First-principles data

Calculations on V_Al on the Al–Zr-terminated L1_2 Zr3Al(111) surface (ideal bulk-truncated surface) with DFT-PBEsol (remark: not checked against measurements) yield an E_f^eff at 300 °C (relative to stoichiometric bulk) of 0.82 eV.
With RPBE, we obtain for an adsorbed aluminum atom on the Al-terminated surface of (0001)-oriented P6/mmm Zr4Al3 (ideal bulk truncation, energetically most favorable termination) (remark: not checked against measurements; may include the magnetism of the slab's underside; uses lower magnetic states in which it wasn't relaxed) an E_f^eff at 300 °C (relative to stoichiometric bulk) of 1.37 eV.
With DFT-r2SCAN, we obtain for the Si adatom on Si-terminated CuAl2-type Ta2Si(211) (ideal cut) (remark: not checked against measurements; another, rearranged cut of this plane is lower; this ideal face wouldn't be stable in equilibrium) an E_f^eff at 300 °C (relative to stoichiometric bulk) of -0.52 eV.
Calculations on the vacancy left by removing one Zr atom from the Si/Zr-terminated (111) surface of CrB-type ZrSi (ideal bulk truncation, energetically most favorable termination) with DFT-PBEsol (remark: not checked against measurements) yield an E_f^eff at 300 °C (relative to stoichiometric bulk) of 1.27 eV.
With RPBE, we obtain for the Al adatom on the Al/Lu-terminated L1_2 Al3Lu(100) surface (ideal bulk truncation, energetically most favorable termination) (remark: not checked against measurements) an E_f^eff at 300 °C (relative to stoichiometric bulk) of 0.99 eV.
With RPBE, we obtain for Al_Zr-V_Zr pair in intermetallic Al3Zr [Pm-3m, #221] (remark: the same calculation in r2SCAN missed its lab check on diffusion in compounds) an E_f,eff (300 °C, stoichiometric composition) of 2.11 eV.
Calculations on the Si adatom on the Si termination of C40-TaSi2(10-11) (terminating atoms displaced, lowest energy found at the periodicity of the truncated bulk) with DFT-r2SCAN (remark: not checked against measurements) yield an E_f^eff at 300 °C (relative to stoichiometric bulk) of 0.16 eV.
Calculations on the Al vacancy on Al-terminated θ-CuAl2(110) (terminating atoms displaced, lowest energy found at the periodicity of the truncated bulk) with DFT-PBEsol (remark: not checked against measurements) yield an E_f^eff at 300 °C (relative to stoichiometric bulk) of 0.52 eV.
Calculations on an Au vacancy (V_Au) in intermetallic AuAl2 [Fm-3m, #225] with DFT-r2SCAN (remark: this method missed its lab check on diffusion in compounds) yield an E_f,eff (300 °C, stoichiometric composition) of 2.21 eV.
Calculations on interstitial Si in IrSi [Pnma] with RPBE (remark: not checked against measurements; the perfect crystal would probably distort at 0 K; the crystal distorts easily, so it may depend on the cell; may not be converged with the cell's size) yield an E_f,eff (300 °C, stoichiometric composition) of 2.89 eV.
Calculations on the Li vacancy on Li-terminated L12 Al3Li(100) (top atoms shifted to the lowest form found in the cut's own cell) with DFT-PBEsol (remark: not checked against measurements; its lowest form is Al vacancy plus Al on Li's site; this form of the face wouldn't be stable in equilibrium) yield an E_f^eff at 300 °C (relative to stoichiometric bulk) of 0.28 eV.
Calculations on V_Al on the Al/Ru-terminated (110) surface of CsCl-type RuAl (ideal bulk-truncated surface) with RPBE (remark: not checked against measurements; its lowest form is Ru vacancy plus Ru on Al's site; uses lower magnetic states in which it wasn't relaxed) yield an E_f^eff at 300 °C (relative to stoichiometric bulk) of 1.43 eV.
Calculations on the Al adatom on Al-terminated L12 Al3Sc(210) (ideal bulk truncation, energetically most favorable termination) with RPBE (remark: not checked against measurements; this ideal face wouldn't be stable in equilibrium) yield an E_f^eff at 300 °C (relative to stoichiometric bulk) of -0.30 eV.
With RPBE, we obtain for a Ni vacancy (V_Ni) in NiSi2 (nickel silicide) [Fm-3m, #225] (remark: the same calculation in r2SCAN missed its lab check on diffusion in compounds; which defect holds an off-stoichiometry is unsure) an E_f,eff (300 °C, stoichiometric composition) of 0.76 eV.
Calculations on an Al vacancy (V_Al) in intermetallic Al3Hf [I4/mmm, #139] (D0_22 structure) with DFT-r2SCAN (remark: this method missed its lab check on diffusion in compounds) yield an E_f,eff (300 °C, stoichiometric composition) of 2.15 eV.
Calculations on a Ru vacancy (V_Ru) in intermetallic Ru2Al3 [I4/mmm, #139] with DFT-PBEsol (remark: the same calculation in r2SCAN missed its lab check on diffusion in compounds; uses lower magnetic states in which it wasn't relaxed) yield an E_f,eff (300 °C, stoichiometric composition) of 2.03 eV.
Calculations on the copper adatom on the aluminum/copper-terminated (20-1) face of CuAl (C2/m) (ideal cut, cell with β = 125°) with DFT-r2SCAN (remark: not checked against measurements; a lower form of the defect may exist; another, rearranged cut of this plane is lower; this ideal face wouldn't be stable in equilibrium) yield an E_f^eff at 300 °C (relative to stoichiometric bulk) of 0.19 eV.
Calculations on Ca-Si divacancy in CaSi2 [R-3m] with RPBE (remark: the same calculation in r2SCAN missed its lab check on diffusion in compounds) yield an E_f,eff (300 °C, stoichiometric composition) of 1.80 eV.
Calculations on the Al adatom on Al-terminated A15 Mo3Al(110) (ideal cut, lowest-energy termination) with RPBE (remark: not checked against measurements; uses lower magnetic states in which it wasn't relaxed; this ideal face wouldn't be stable in equilibrium) yield an E_f^eff at 300 °C (relative to stoichiometric bulk) of 0.05 eV.
With RPBE, we obtain for the Hf adatom on Al/Hf-terminated CrB-type HfAl(111) (ideal cut, lowest-energy termination) (remark: not checked against measurements; its lowest form is Hf on Al's site plus Al adatom; uses lower magnetic states in which it wasn't relaxed) an E_f^eff at 300 °C (relative to stoichiometric bulk) of 1.09 eV.
With RPBE, we obtain for the Si vacancy in the terminating Si layer of C40 NbSi2(10-10) (terminating atoms displaced, lowest energy found at the periodicity of the truncated bulk) (remark: not checked against measurements) an E_f^eff at 300 °C (relative to stoichiometric bulk) of 0.31 eV.
Calculations on the Rh adatom on the Si-terminated RhSi(001) surface (MnP structure) (ideal bulk truncation, energetically most favorable termination) with DFT-r2SCAN (remark: not checked against measurements; its lowest form is Si vacancy plus Si adatom plus Rh adatom; may depend on the cell's size; may not be converged with the cell's size; this ideal face wouldn't be stable in equilibrium) yield an E_f^eff at 300 °C (relative to stoichiometric bulk) of 0.21 eV.
Calculations on a Pt self-interstitial (Pt_i) in intermetallic Pt2Al3 [P-3m1, #164] with DFT-PBEsol (remark: not checked against measurements) yield an E_f,eff (300 °C, stoichiometric composition) of 1.21 eV.
With DFT-r2SCAN, we obtain for an Al vacancy (V_Al) in intermetallic Cu2Al3 [P-3m1, #164] (remark: this method missed its lab check on diffusion in compounds; its lowest form is Cu vacancy plus Cu on Al's site) an E_f,eff (300 °C, stoichiometric composition) of 0.39 eV.
With DFT-PBEsol, we obtain for the Zr vacancy on Si-terminated C49 ZrSi2(130) (ideal bulk truncation, energetically most favorable termination) (remark: not checked against measurements; its lowest form is Si vacancy plus Zr vacancy plus Si adatom; a lower form of the defect may exist; this ideal face wouldn't be stable in equilibrium) an E_f^eff at 300 °C (relative to stoichiometric bulk) of 0.46 eV.
With DFT-PBEsol, we obtain for an adsorbed Ti atom on Si/Ti-terminated TiSi(001) (FeB type) (ideal bulk truncation, energetically most favorable termination) (remark: not checked against measurements; its lowest form is Ti on Si's site plus Si adatom; uses lower magnetic states in which it wasn't relaxed; this ideal face wouldn't be stable in equilibrium) an E_f^eff at 300 °C (relative to stoichiometric bulk) of 1.57 eV.
Calculations on the Co vacancy on Si-terminated fluorite CoSi2(311) (ideal bulk truncation, energetically most favorable termination) with RPBE (remark: not checked against measurements; a lower form of the defect may exist; may depend on the cell's size; this ideal face wouldn't be stable in equilibrium) yield an E_f^eff at 300 °C (relative to stoichiometric bulk) of -0.15 eV.
Calculations on Mo_Si-V_Si pair in Mo5Si3 (molybdenum silicide) [I4/mcm, #140] with DFT-r2SCAN (remark: this method missed its lab check on diffusion in compounds) yield an E_f,eff (300 °C, stoichiometric composition) of 2.59 eV.
Calculations on a Si self-interstitial (Si_i) in Zr2Si (zirconium silicide) [I4/mcm, #140] with DFT-PBEsol (remark: not checked against measurements) yield an E_f,eff (300 °C, stoichiometric composition) of 3.89 eV.
With RPBE, we obtain for Si_Ru-V_Ru pair in Ru2Si (ruthenium silicide) [Pnma, #62] (remark: the same calculation in r2SCAN missed its lab check on diffusion in compounds) an E_f,eff (300 °C, stoichiometric composition) of 2.14 eV.
Calculations on the Y vacancy on Si/Y-terminated CrB-type YSi(001) (ideal cut) with RPBE (remark: not checked against measurements; this ideal face wouldn't be stable in equilibrium) yield an E_f^eff at 300 °C (relative to stoichiometric bulk) of 0.93 eV.
With DFT-r2SCAN, we obtain for the Hf vacancy on Hf/Si-terminated FeB-type HfSi(110) (ideal cut) (remark: not checked against measurements; another, rearranged cut of this plane is lower; this ideal face wouldn't be stable in equilibrium) an E_f^eff at 300 °C (relative to stoichiometric bulk) of -0.14 eV.